Calculated properties

1. iron gallium antimonide Fe₆GaSb (space group P6̄m2), NSP calculation: r2SCAN density of states within about 0.2 eV of the Fermi level 2.525 states/eV per atom
2. copper gold antimonide CuAu₂Sb₂ (space group I4/mmm), at the lattice parameters of LiAu₂Sb₂: r2SCAN+SOC density of states within about 0.2 eV of the Fermi level 0.443 states/eV per atom
3. iron monosilicide (FeSi) (space group P6₃/mmc), initialized in the wurtzite phase: LDA density of states within about 0.2 eV of the Fermi level 0.741 states/eV per atom, mean Fermi velocity 2.088 10⁵ m/s, largest spin moment on one atom 0.000 μB
4. rock salt lanthanum monoarsenide, uniaxially strained by +0.5% along [110]: PBE (remark: doubtful) density of states within about 0.2 eV of the Fermi level 0.102 states/eV per atom